Simulation summary

Compound, Functional, Interface dipole [eV]
RuGa2(010) covered by As2O5(110), r²SCAN+rVV10, 2.44